Computed values

crystal	space group	case	functional	volume [Å³/atom]
AgCsAsCl₆	C2, #5	-	PET-OMAD-S (machine-learned potential)	32.5
AlB4P3As2	R3m	at 3 GPa	LDA	13.4